Relaxed structures from a DFT study of these cases:
- an In vacancy with added 2 H near the interface of amorphous Al2O3 on bixbyite In2O3(001)
- an In vacancy near the interface of amorphous Al2O3 on bixbyite In2O3(001)

They can include metastable forms and reference structures, such as a clean host or a free molecule. Learned potentials proposed many of the starting structures, and made any amorphous part.

A periodic cell (Al44H2In47O138, charge -1), relaxed in HSE06:
231
Lattice="10.1571 0 0 0 10.1571 0 0 0 26.5713" pbc="T T T"
O 6.448 3.98 0.171
O 1.927 4.482 0.218
O 3.859 9.46 0.358
In 2.657 7.754 0.95
In 7.862 2.673 1.133
In 0.085 4.935 1.077
In 0.204 9.821 1.086
In 2.705 2.793 1.23
In 7.612 7.742 1.16
In 5.274 0.554 1.262
In 5.348 5.423 1.266
O 9.304 1.228 2.097
O 1.188 6.421 2.138
O 6.311 9.081 2.136
O 4.186 4.032 2.228
O 4.002 6.783 2.321
O 1.712 9.156 2.417
O 3.653 1.336 2.546
O 8.738 4.126 2.478
O 6.792 6.33 2.528
O 9.074 8.65 2.485
O 6.489 1.714 2.631
O 1.362 3.632 2.665
In 7.824 0.118 3.344
In 2.651 5.237 3.323
In 9.98 2.671 3.69
In 0.49 7.754 3.668
In 5.526 7.755 3.68
In 4.912 2.676 3.77
In 2.669 0.149 4
In 7.799 5.216 4.069
O 1.36 1.702 4.823
O 6.452 3.672 4.817
O 9.115 6.802 4.823
O 4.014 8.718 4.756
O 8.755 1.275 4.86
O 3.664 4.133 4.893
O 1.741 6.369 4.872
O 6.795 9.177 4.86
O 6.334 6.432 5.235
O 1.268 9.113 5.213
O 4.104 1.323 5.269
O 9.211 4.039 5.252
In 0.182 0.514 6.239
In 2.691 2.702 6.239
In 7.797 2.7 6.247
In 5.233 4.889 6.242
In 0.175 5.586 6.238
In 2.696 7.775 6.232
In 7.761 7.766 6.233
In 5.236 9.966 6.222
O 6.357 1.359 7.17
O 1.286 4.061 7.161
O 4.12 6.434 7.204
O 9.195 9.12 7.155
O 6.811 4.13 7.546
O 1.737 1.285 7.589
O 9.153 1.72 7.62
O 4.069 3.647 7.625
O 8.762 6.374 7.605
O 1.363 6.822 7.64
O 6.426 8.749 7.627
O 3.667 9.204 7.553
In 7.779 0.18 8.389
In 2.719 5.224 8.453
In 9.998 7.835 8.729
In 5.573 2.705 8.782
In 0.523 2.765 8.818
In 4.895 7.79 8.775
In 2.7 0.188 9.127
In 7.82 5.195 9.11
O 9.031 3.614 9.764
O 6.505 6.82 9.838
O 6.79 1.261 9.915
O 4.035 1.733 9.948
O 1.883 4.002 9.867
O 1.354 8.764 9.887
O 8.749 9.23 9.92
O 3.702 6.395 9.966
O 6.361 4.063 10.308
O 4.101 9.145 10.326
O 1.265 1.349 10.369
O 9.29 6.531 10.381
H 10.029 6.271 10.966
In 7.843 2.681 11.198
In 5.193 0.55 11.326
In 5.286 5.617 11.297
In 2.681 7.798 11.314
In 7.73 7.849 11.288
In 0.148 10.014 11.309
In 2.642 2.749 11.354
H 9.436 4.559 12.102
O 4.165 4.07 12.211
O 6.304 9.168 12.231
O 9.217 1.407 12.39
O 1.26 6.497 12.353
O 6.481 1.843 12.593
O 8.772 4.12 12.648
O 6.863 6.377 12.603
O 9.11 8.808 12.64
O 4.066 6.885 12.692
O 1.701 9.251 12.664
O 3.689 1.318 12.848
O 1.587 3.52 13.021
In 7.701 0.179 13.424
In 2.702 5.287 13.384
In 4.96 2.788 13.781
In 0.433 7.763 13.778
In 10.09 2.72 13.931
In 5.531 7.783 13.91
In 7.92 5.366 14.199
In 2.59 0.101 14.264
O 4.12 4.502 14.884
O 8.959 7.026 14.883
O 6.988 9.009 14.863
O 6.756 3.617 15.006
O 4.189 9.099 14.985
O 1.077 1.364 15.13
O 8.695 1.148 15.208
O 5.814 1.326 15.174
O 9.39 4.173 15.319
O 2.111 6.242 15.276
O 6.221 6.26 15.267
O 1.146 8.87 15.466
Al 7.278 2.058 15.767
Al 7.965 8.076 15.923
Al 4.803 0.212 16.048
Al 10.155 0.145 16.106
Al 5.829 4.745 16.057
O 3.367 1.206 16.281
Al 3.089 4.975 16.308
O 1.666 3.868 16.43
Al 0.103 4.774 16.712
Al 1.696 7.333 16.665
Al 1.92 2.071 16.762
O 9.127 9.037 16.906
O 4.611 4.065 17.171
O 0.167 6.487 17.235
O 7.368 4.887 17.312
O 7.024 7.67 17.362
O 7.316 2.091 17.544
O 5.628 9.997 17.531
O 0.625 1.049 17.552
O 3.031 6.242 17.608
O 1.41 8.498 18.057
Al 7.952 3.549 18.348
O 9.743 3.932 18.289
Al 7.403 6.298 18.341
Al 9.808 8.074 18.331
O 2.408 2.744 18.509
Al 5.839 8.438 18.486
Al 4.12 3.201 18.59
Al 6.526 0.872 18.713
O 4.159 8.216 18.962
O 5.921 6.498 19.235
Al 0.707 0.652 19.282
Al 3.78 6.403 19.314
O 4.991 1.822 19.408
Al 1.031 3.533 19.382
O 8.735 6.914 19.402
Al 2.542 8.694 19.372
O 6.792 9.431 19.587
O 9.691 9.474 19.62
O 6.9 3.916 19.701
O 4.194 4.568 19.695
O 2.393 0.233 19.818
O 7.689 1.44 20.067
O 0.228 2.135 20.164
O 2.24 7.197 20.231
O 1.758 4.679 20.452
Al 5.898 5.288 20.612
Al 8.199 9.825 20.663
Al 3.91 0.982 20.789
Al 6.447 2.564 20.909
O 4.402 6.341 21.209
Al 8.533 6.777 21.224
Al 3.595 4.182 21.402
O 3.073 2.419 21.547
Al 9.216 2.25 21.559
Al 1.659 6.126 21.576
O 5.517 1.211 21.747
O 7.272 5.683 21.692
O 5.398 3.929 21.779
O 7.853 8.359 21.789
O 3.721 9.494 21.798
O 9.134 0.521 22.031
O 10.033 6.134 21.962
O 7.719 2.955 22.099
Al 3.983 7.722 22.215
O 0.111 3.37 22.515
Al 1.791 2.837 22.825
O 2.541 4.646 22.787
O 2.374 7.328 22.819
O 1.459 0.955 22.962
Al 6.9 4.225 23.088
Al 2.915 0.005 23.214
Al 6.917 8.3 23.347
Al 10.133 0.071 23.41
Al 9.936 4.964 23.367
Al 5.71 1.188 23.488
O 5.201 7.75 23.523
O 0.102 8.568 23.959
O 6.885 10.024 23.991
O 4.093 0.915 24.142
O 8.409 4.698 24.138
O 6.142 2.731 24.176
O 6.11 5.399 24.16
O 7.941 7.402 24.437
O 0.84 5.865 24.533
Al 1.746 7.68 24.512
O 1.637 3.112 24.601
O 2.495 9.327 24.653
O 9.471 1.042 24.795
Al 4.817 6.345 24.903
Al 2.325 4.837 25.091
Al 7.483 5.827 25.236
O 4.113 4.577 25.339
Al 7.91 0.339 25.391
O 3.12 6.794 25.426
Al 9.448 7.777 25.404
Al 0.455 2.237 25.588
Al 5.258 3.252 25.604
Al 3.213 0.454 25.761
O 6.022 6.709 26.291
O 0.873 8.069 26.331
O 8.607 9.143 26.326
O 4.206 1.987 26.445
O 1.578 1.153 26.537
O 6.928 1.157 26.532
O 8.783 6.342 26.534
O 9.565 3.208 26.561

A periodic cell (Al44H2In47O138, charge +3, net moment 2 μB), relaxed in HSE06:
231
Lattice="10.1571 0 0 0 10.1571 0 0 0 26.5713" pbc="T T T"
O 9.681 3.184 0.002
O 6.703 4.083 0.092
O 2.126 4.522 0.139
O 3.905 9.336 0.335
In 0.214 4.931 0.984
In 2.642 7.727 0.988
In 0.235 9.788 1.069
In 7.978 2.695 1.168
In 2.782 2.77 1.159
In 5.355 5.398 1.176
In 7.661 7.708 1.17
In 5.28 0.48 1.289
O 9.347 1.211 2.09
O 1.224 6.4 2.123
O 6.365 9.064 2.131
O 4.283 3.979 2.175
O 4.029 6.741 2.296
O 1.734 9.132 2.42
O 3.695 1.302 2.537
O 8.848 4.14 2.485
O 6.801 6.292 2.506
O 9.115 8.626 2.487
O 6.553 1.693 2.586
O 1.445 3.613 2.585
In 7.878 0.108 3.328
In 2.708 5.213 3.272
In 5.563 7.719 3.646
In 4.975 2.652 3.723
In 10.056 2.689 3.652
In 0.527 7.737 3.663
In 2.706 0.138 3.979
In 7.848 5.21 4.039
O 4.067 8.707 4.723
O 1.408 1.713 4.799
O 6.497 3.66 4.79
O 3.712 4.128 4.848
O 1.79 6.348 4.845
O 6.843 9.176 4.844
O 8.814 1.276 4.855
O 9.163 6.798 4.866
O 6.394 6.429 5.236
O 1.31 9.112 5.211
O 4.158 1.327 5.252
O 9.261 4.037 5.256
In 0.221 0.531 6.194
In 2.75 2.711 6.177
In 7.84 2.678 6.188
In 5.251 4.887 6.17
In 0.236 5.575 6.208
In 2.752 7.767 6.175
In 7.805 7.791 6.204
In 5.29 9.965 6.17
O 9.231 9.172 7.144
O 6.414 1.343 7.165
O 1.345 4.061 7.157
O 4.169 6.427 7.191
O 1.776 1.303 7.545
O 6.83 4.102 7.488
O 3.714 9.211 7.508
O 4.095 3.656 7.611
O 1.42 6.821 7.61
O 6.485 8.752 7.619
O 9.179 1.776 7.682
O 8.835 6.414 7.717
In 7.819 0.18 8.403
In 2.755 5.229 8.425
In 10.098 7.902 8.638
In 0.604 2.741 8.736
In 5.606 2.675 8.712
In 4.934 7.812 8.7
In 2.747 0.225 9.047
In 7.655 5.25 8.97
O 9.15 3.896 9.828
O 6.553 6.842 9.848
O 1.398 8.849 9.809
O 6.88 1.329 9.931
O 4.059 1.774 9.917
O 1.827 4.064 9.893
O 3.732 6.436 9.946
O 8.773 9.088 9.914
O 4.169 9.205 10.247
O 6.355 4.086 10.25
O 1.267 1.391 10.359
H 9.744 4.388 10.417
O 9.908 6.617 10.918
In 2.758 7.934 11.19
In 5.199 0.606 11.293
In 2.681 2.785 11.286
In 7.77 2.79 11.311
In 5.253 5.621 11.274
In 7.64 7.913 11.348
In 0.128 10.027 11.296
O 0.702 6.653 11.806
O 4.115 4.133 12.248
O 6.21 9.203 12.243
O 9.143 1.397 12.331
O 6.361 1.85 12.603
O 6.708 6.456 12.6
O 9.035 8.845 12.637
O 1.66 9.114 12.594
O 8.591 4.081 12.722
O 3.9 6.938 12.676
O 3.508 1.424 12.844
O 1.539 3.655 13.117
In 7.622 0.2 13.429
In 2.809 5.401 13.542
In 4.904 2.78 13.847
H 1.991 3.11 13.781
In 9.772 2.821 13.926
In 0.292 7.84 13.879
In 5.43 7.82 13.964
In 7.807 5.36 14.146
In 2.432 0.155 14.249
O 3.818 4.314 14.935
O 1.772 6.625 14.934
O 8.805 7.035 14.876
O 6.902 9.027 14.864
O 4.055 9.126 14.963
O 0.979 1.662 15.071
O 6.639 3.607 15.08
O 8.575 1.201 15.183
O 5.715 1.304 15.174
O 6.012 6.165 15.236
O 0.881 9.266 15.25
O 9.245 4.216 15.405
Al 7.153 2.051 15.805
Al 7.916 8.14 15.931
Al 4.67 0.223 16.053
Al 10 0.307 16.076
O 3.239 1.24 16.243
Al 5.994 4.761 16.262
O 1.567 3.965 16.442
Al 3.175 4.677 16.523
Al 1.802 2.14 16.722
Al 1.696 7.165 16.674
Al 10.129 4.77 16.785
O 9.057 9.102 16.904
O 4.691 3.985 17.231
O 0.127 6.487 17.231
O 6.963 7.631 17.315
O 7.429 4.894 17.39
O 0.537 1.138 17.538
O 3.026 6.166 17.462
O 5.569 10.014 17.5
O 7.274 2.104 17.557
O 1.428 8.507 17.85
Al 9.809 8.14 18.277
Al 7.962 3.5 18.441
O 9.736 3.96 18.398
Al 7.409 6.337 18.378
Al 5.817 8.459 18.425
O 2.392 2.859 18.482
Al 6.493 0.863 18.703
Al 4.133 3.162 18.685
O 4.138 8.18 18.851
O 5.885 6.466 19.213
Al 2.528 8.729 19.198
Al 0.696 0.715 19.273
Al 3.814 6.412 19.313
O 4.961 1.767 19.406
O 8.728 6.971 19.393
Al 1.054 3.581 19.484
O 6.804 9.413 19.529
O 9.729 9.498 19.581
O 2.39 0.24 19.721
O 6.842 3.906 19.714
O 4.155 4.572 19.723
O 7.672 1.443 20.018
O 2.168 7.212 20.027
O 0.253 2.167 20.215
O 1.782 4.699 20.64
Al 5.869 5.273 20.615
Al 8.21 9.856 20.623
Al 3.904 0.962 20.785
Al 6.478 2.55 20.929
O 4.363 6.368 21.178
Al 8.467 6.808 21.208
Al 1.514 6.31 21.4
O 3.058 2.396 21.511
Al 3.585 4.185 21.496
O 5.534 1.19 21.732
Al 9.292 2.279 21.654
O 7.197 5.74 21.714
O 5.404 3.92 21.794
O 7.866 8.404 21.765
O 3.7 9.483 21.758
O 9.961 6.149 21.918
O 9.14 0.535 22.02
O 7.769 3.005 22.067
Al 3.968 7.732 22.187
O 0.191 3.377 22.605
O 2.318 7.298 22.691
Al 1.876 2.775 22.923
O 1.465 0.904 22.976
Al 6.841 4.203 23.095
O 2.805 4.425 23.07
Al 2.914 10.115 23.204
Al 6.988 8.325 23.33
Al 10.126 0.033 23.399
Al 9.89 4.973 23.357
Al 5.709 1.142 23.465
O 5.243 7.813 23.463
O 0.083 8.527 23.947
O 6.908 10.017 24
O 4.102 0.854 24.137
O 6.203 2.676 24.131
O 8.335 4.707 24.111
O 5.935 5.313 24.263
O 7.89 7.336 24.449
O 0.862 5.806 24.469
Al 1.734 7.569 24.455
O 2.558 9.192 24.608
O 1.726 2.979 24.69
O 9.487 1.018 24.792
Al 4.937 6.65 24.846
Al 2.467 4.759 24.926
O 3.205 6.609 25.192
Al 7.447 5.711 25.337
Al 7.914 0.377 25.39
Al 9.421 7.753 25.39
Al 0.506 2.147 25.6
O 4.313 4.316 25.568
Al 3.244 0.339 25.747
Al 5.58 2.961 25.742
O 6.04 6.781 26.298
O 0.909 7.984 26.29
O 8.602 9.161 26.329
O 6.888 1.342 26.422
O 1.621 1.038 26.541
O 4.29 1.851 26.478
O 8.811 6.319 26.531

A periodic cell (Al44H2In47O138, net moment 1 μB), relaxed in HSE06:
231
Lattice="10.1571 0 0 0 10.1571 0 0 0 26.5713" pbc="T T T"
O 6.527 3.965 0.164
O 1.956 4.489 0.167
O 3.883 9.413 0.326
In 2.669 7.724 0.927
In 0.12 4.919 1.035
In 7.894 2.654 1.146
In 7.638 7.713 1.149
In 0.232 9.795 1.086
In 5.29 0.516 1.248
In 2.741 2.797 1.182
In 5.361 5.394 1.216
O 9.333 1.206 2.107
O 1.204 6.404 2.121
O 6.342 9.058 2.124
O 4.221 4.006 2.205
O 4.024 6.758 2.282
O 1.741 9.126 2.405
O 3.68 1.317 2.517
O 8.787 4.116 2.477
O 6.809 6.3 2.51
O 9.101 8.619 2.476
O 6.523 1.683 2.62
O 1.405 3.614 2.631
In 7.859 0.096 3.33
In 2.679 5.226 3.283
In 4.947 2.656 3.73
In 10.024 2.665 3.667
In 0.523 7.736 3.655
In 5.556 7.726 3.654
In 2.702 0.134 3.969
In 7.837 5.208 4.052
O 4.053 8.705 4.73
O 1.392 1.69 4.808
O 6.481 3.658 4.795
O 8.8 1.251 4.874
O 3.693 4.129 4.863
O 1.779 6.35 4.86
O 9.157 6.794 4.858
O 6.839 9.166 4.852
O 4.146 1.319 5.248
O 6.389 6.428 5.238
O 1.301 9.102 5.203
O 9.248 4.029 5.254
In 0.215 0.5 6.223
In 2.732 2.701 6.183
In 7.83 2.668 6.196
In 5.242 4.887 6.179
In 0.224 5.579 6.224
In 2.734 7.769 6.199
In 7.818 7.787 6.225
In 5.284 9.957 6.18
O 6.41 1.331 7.173
O 1.332 4.055 7.157
O 4.167 6.429 7.195
O 9.25 9.135 7.197
O 6.823 4.092 7.495
O 3.715 9.206 7.519
O 1.771 1.297 7.557
O 4.09 3.642 7.614
O 1.414 6.815 7.642
O 6.482 8.745 7.629
O 9.175 1.778 7.693
O 8.83 6.389 7.705
In 7.832 0.163 8.414
In 2.756 5.224 8.426
In 5.605 2.666 8.719
In 4.94 7.804 8.729
In 0.597 2.749 8.754
In 10.077 7.809 8.779
In 7.663 5.232 8.981
In 2.745 0.205 9.056
O 1.392 8.876 9.823
O 6.89 1.325 9.937
O 4.08 1.729 9.925
O 9.166 3.914 9.863
O 1.867 4.034 9.884
O 3.734 6.417 9.947
O 6.576 6.83 9.866
O 8.767 9.136 9.951
O 6.357 4.067 10.267
O 4.142 9.165 10.281
O 1.269 1.395 10.367
H 9.702 4.511 10.423
O 9.86 6.611 10.876
In 2.668 7.872 11.196
In 5.248 0.538 11.268
In 2.706 2.741 11.266
In 7.785 2.784 11.314
In 5.263 5.628 11.264
In 0.134 10.036 11.3
In 7.794 7.807 11.365
O 0.804 6.679 11.856
O 4.111 4.115 12.21
O 6.273 9.142 12.227
O 9.153 1.394 12.345
O 6.368 1.819 12.605
O 6.732 6.415 12.617
O 1.677 9.189 12.635
O 3.904 6.931 12.674
O 9.071 8.872 12.693
O 8.592 4.031 12.772
O 3.525 1.428 12.891
O 1.537 3.546 13.127
In 7.631 0.174 13.419
In 2.741 5.363 13.415
H 2.06 3.007 13.739
In 4.92 2.788 13.828
In 0.348 7.758 13.768
In 9.793 2.767 13.945
In 5.457 7.796 13.923
In 7.838 5.343 14.158
In 2.482 0.106 14.254
O 3.827 4.365 14.863
O 1.767 6.505 14.91
O 8.842 7.029 14.854
O 6.904 9.015 14.874
O 4.089 9.1 14.992
O 0.998 1.51 15.09
O 6.655 3.598 15.095
O 8.611 1.163 15.197
O 5.737 1.305 15.183
O 6.055 6.181 15.255
O 9.28 4.183 15.432
O 1.027 9.022 15.403
Al 7.189 2.035 15.799
Al 7.937 8.118 15.911
Al 4.705 0.215 16.056
Al 10.081 0.222 16.085
Al 5.986 4.764 16.248
O 3.278 1.228 16.289
O 1.603 3.941 16.438
Al 3.146 4.811 16.416
Al 1.629 7.377 16.531
Al 1.836 2.122 16.745
Al 0.034 4.809 16.765
O 9.073 9.089 16.897
O 4.637 4.046 17.189
O 0.137 6.538 17.199
O 6.996 7.647 17.324
O 7.42 4.903 17.384
O 2.994 6.272 17.402
O 0.558 1.115 17.543
O 5.593 10.012 17.508
O 7.294 2.105 17.558
O 1.402 8.553 17.929
Al 9.809 8.133 18.295
Al 7.98 3.519 18.413
O 9.754 3.991 18.382
Al 7.425 6.343 18.374
Al 5.829 8.454 18.433
O 2.381 2.827 18.5
Al 4.114 3.183 18.637
Al 6.498 0.871 18.708
O 4.144 8.2 18.863
O 5.897 6.488 19.201
Al 2.537 8.736 19.235
Al 0.697 0.698 19.275
Al 3.786 6.423 19.272
O 4.961 1.793 19.389
O 8.744 6.974 19.393
Al 1.051 3.58 19.474
O 6.793 9.42 19.544
O 9.702 9.504 19.598
O 6.857 3.904 19.693
O 4.154 4.59 19.683
O 2.391 0.25 19.754
O 7.665 1.44 20.032
O 2.182 7.216 20.047
O 0.236 2.165 20.19
O 1.787 4.711 20.602
Al 5.878 5.287 20.595
Al 8.193 9.857 20.644
Al 3.913 0.983 20.785
Al 6.472 2.566 20.922
O 4.363 6.365 21.165
Al 8.495 6.826 21.213
Al 1.561 6.304 21.427
O 3.067 2.421 21.497
Al 3.594 4.209 21.472
Al 9.291 2.274 21.637
O 7.252 5.714 21.644
O 5.531 1.217 21.739
O 5.41 3.935 21.764
O 7.836 8.402 21.772
O 3.722 9.488 21.758
O 9.998 6.175 21.914
O 9.143 0.534 22.02
O 7.767 2.984 22.074
Al 4.001 7.726 22.214
O 0.197 3.393 22.548
O 2.349 7.315 22.713
O 1.469 0.929 22.928
Al 1.875 2.801 22.9
O 2.763 4.469 23.026
Al 6.907 4.222 23.083
Al 2.92 10.14 23.189
Al 9.953 4.987 23.341
Al 6.92 8.317 23.345
Al 10.145 0.048 23.397
Al 5.71 1.183 23.486
O 5.214 7.758 23.5
O 0.118 8.543 23.925
O 6.888 10.03 23.988
O 4.085 0.908 24.111
O 8.422 4.711 24.097
O 6.122 5.408 24.128
O 6.157 2.732 24.155
O 7.957 7.408 24.409
O 0.884 5.84 24.465
Al 1.754 7.629 24.473
O 2.522 9.277 24.609
O 1.679 3.005 24.662
O 9.482 1.017 24.776
Al 4.848 6.324 24.912
Al 2.413 4.773 25.01
Al 7.502 5.831 25.214
O 3.146 6.751 25.321
Al 7.922 0.329 25.389
Al 9.464 7.775 25.388
O 4.208 4.574 25.487
Al 0.465 2.179 25.61
Al 5.324 3.209 25.636
Al 3.222 0.412 25.744
O 6.065 6.709 26.27
O 0.904 8.03 26.29
O 8.632 9.134 26.319
O 4.235 1.941 26.426
O 1.588 1.082 26.543
O 6.936 1.158 26.515
O 8.812 6.332 26.497
O 9.586 3.173 26.563

A periodic cell (Al44H2In47O138, net moment 1 μB), relaxed in HSE06:
231
Lattice="10.1571 0 0 0 10.1571 0 0 0 26.5713" pbc="T T T"
O 6.438 3.993 0.178
O 1.944 4.5 0.257
O 3.868 9.493 0.361
In 2.677 7.784 0.952
In 7.866 2.69 1.121
In 0.084 4.956 1.083
In 7.609 7.761 1.144
In 0.208 9.841 1.075
In 5.288 0.58 1.247
In 2.707 2.798 1.239
In 5.352 5.44 1.273
O 9.307 1.243 2.099
O 1.19 6.434 2.146
O 6.312 9.099 2.131
O 4.184 4.054 2.247
O 4.005 6.801 2.332
O 1.71 9.175 2.414
O 3.657 1.351 2.55
O 8.738 4.136 2.484
O 6.796 6.35 2.527
O 9.07 8.665 2.48
O 6.489 1.734 2.63
O 1.367 3.637 2.683
In 7.817 0.128 3.326
In 2.646 5.25 3.323
In 9.97 2.682 3.682
In 0.477 7.762 3.652
In 5.524 7.773 3.668
In 4.904 2.685 3.767
In 2.657 0.171 3.986
In 7.796 5.23 4.06
O 4.006 8.743 4.745
O 1.342 1.716 4.838
O 6.439 3.686 4.816
O 9.109 6.809 4.824
O 8.736 1.285 4.855
O 3.65 4.143 4.923
O 1.728 6.367 4.884
O 6.786 9.192 4.859
O 6.329 6.441 5.229
O 1.251 9.124 5.197
O 4.084 1.345 5.28
O 9.202 4.041 5.269
In 0.145 0.504 6.207
In 2.672 2.711 6.242
In 7.76 2.699 6.228
In 5.232 4.902 6.232
In 0.152 5.593 6.236
In 2.681 7.808 6.197
In 7.746 7.772 6.221
In 5.221 9.976 6.208
O 6.318 1.371 7.179
O 1.264 4.072 7.246
O 4.127 6.473 7.163
O 9.175 9.122 7.151
O 3.647 9.215 7.545
O 1.697 1.293 7.59
O 9.097 1.7 7.604
O 6.785 4.129 7.551
O 8.748 6.376 7.61
O 1.346 6.849 7.625
O 6.406 8.753 7.621
O 4.016 3.682 7.677
In 7.736 0.169 8.388
In 2.722 5.32 8.355
In 9.967 7.847 8.73
In 0.438 2.682 8.771
In 5.55 2.713 8.792
In 4.886 7.802 8.773
In 2.679 0.173 9.112
In 7.813 5.194 9.113
O 9.075 3.631 9.793
O 6.469 6.806 9.842
O 6.763 1.266 9.92
O 1.948 3.977 9.886
O 3.652 6.386 9.931
O 1.331 8.775 9.88
O 8.716 9.231 9.918
O 3.992 1.732 9.952
O 6.373 4.057 10.304
O 4.087 9.145 10.319
O 1.236 1.365 10.352
O 9.268 6.534 10.38
H 9.995 6.306 10.996
In 7.826 2.672 11.211
In 5.194 0.537 11.333
In 5.25 5.587 11.292
In 2.666 7.804 11.315
In 7.695 7.837 11.295
In 0.117 10.002 11.313
In 2.651 2.583 11.475
H 9.412 4.52 12.134
O 4.128 4.013 12.151
O 6.279 9.151 12.241
O 1.223 6.483 12.302
O 9.179 1.381 12.383
O 6.449 1.838 12.612
O 6.821 6.363 12.608
O 9.087 8.787 12.633
O 8.712 4.099 12.651
O 4.04 6.851 12.667
O 1.686 9.242 12.652
O 3.682 1.262 12.88
O 1.442 3.524 12.883
In 2.642 5.24 13.326
In 7.668 0.151 13.443
In 4.94 2.769 13.842
In 0.41 7.733 13.767
In 10.043 2.693 13.943
In 5.504 7.734 13.931
In 7.876 5.354 14.194
In 2.578 0.036 14.303
O 3.865 4.319 14.777
O 8.926 7.013 14.865
O 6.976 8.963 14.877
O 4.178 9.036 15.003
O 1.076 1.358 15.108
O 6.732 3.587 15.077
O 8.69 1.135 15.204
O 5.814 1.259 15.195
O 2.094 6.253 15.234
O 9.357 4.173 15.301
O 6.131 6.166 15.268
O 1.111 8.864 15.44
Al 7.262 2.014 15.787
Al 7.998 8.084 15.949
Al 0.002 0.15 16.105
Al 4.806 0.137 16.081
Al 6.006 4.741 16.243
Al 3.047 4.927 16.245
O 3.363 1.15 16.266
O 1.611 3.838 16.402
Al 1.652 7.29 16.646
Al 1.933 2.063 16.735
Al 0.072 4.764 16.7
O 9.142 9.059 16.927
O 4.622 4.076 17.107
O 0.1 6.49 17.196
O 7.447 4.875 17.387
O 7.074 7.611 17.366
O 0.648 1.056 17.543
O 7.307 2.063 17.556
O 2.851 6.113 17.613
O 5.592 9.899 17.584
O 1.46 8.482 18.022
O 9.766 3.926 18.294
Al 7.998 3.481 18.403
Al 7.593 6.318 18.397
Al 9.865 8.125 18.361
O 2.455 2.762 18.469
Al 4.171 3.197 18.553
Al 5.861 8.297 18.579
Al 6.518 0.815 18.72
O 4.147 7.986 18.966
Al 0.764 0.694 19.28
Al 1.095 3.58 19.338
Al 2.605 8.704 19.339
O 5.017 1.815 19.383
Al 3.354 6.21 19.374
O 6.217 6.594 19.402
O 8.903 6.946 19.45
O 4.292 4.565 19.646
O 6.818 9.41 19.606
O 9.744 9.527 19.612
O 6.945 3.908 19.724
O 2.464 0.252 19.768
O 7.724 1.443 20.05
O 0.302 2.188 20.16
O 1.883 4.875 20.233
O 2.124 7.318 20.298
Al 5.946 5.314 20.593
Al 8.242 9.829 20.659
Al 3.936 1.016 20.776
Al 6.489 2.569 20.916
O 4.29 6.256 21.213
Al 8.569 6.78 21.252
Al 3.692 4.247 21.407
Al 9.255 2.262 21.547
O 3.102 2.48 21.508
Al 1.672 6.161 21.63
O 5.534 1.231 21.739
O 7.311 5.676 21.738
O 5.45 3.948 21.784
O 7.902 8.369 21.799
O 3.748 9.499 21.784
O 9.183 0.535 22.016
O 10.061 6.118 21.993
O 7.756 2.944 22.112
Al 3.991 7.716 22.189
O 0.144 3.388 22.487
O 2.488 4.676 22.674
Al 1.823 2.863 22.802
O 2.406 7.35 22.862
O 1.503 0.979 22.952
Al 6.946 4.245 23.083
Al 2.947 0.004 23.208
Al 6.945 8.306 23.338
Al 0.015 0.09 23.404
Al 9.975 4.956 23.391
Al 5.735 1.202 23.481
O 5.228 7.734 23.483
O 0.125 8.587 23.964
O 6.904 10.032 23.982
O 4.118 0.929 24.133
O 6.167 2.74 24.176
O 8.446 4.697 24.161
O 6.137 5.392 24.183
O 7.958 7.41 24.443
Al 1.77 7.71 24.539
O 1.641 3.166 24.585
O 0.869 5.883 24.556
O 2.509 9.358 24.662
O 9.495 1.064 24.785
Al 4.837 6.358 24.895
Al 2.323 4.87 25.148
Al 7.51 5.834 25.241
O 4.104 4.594 25.288
Al 7.931 0.358 25.377
Al 9.464 7.796 25.402
O 3.146 6.823 25.463
Al 0.469 2.266 25.577
Al 5.263 3.281 25.581
Al 3.229 0.486 25.755
O 6.032 6.725 26.297
O 0.888 8.089 26.337
O 8.623 9.162 26.321
O 4.215 2.018 26.44
O 1.591 1.187 26.532
O 6.951 1.165 26.529
O 8.799 6.358 26.542
O 9.581 3.228 26.567
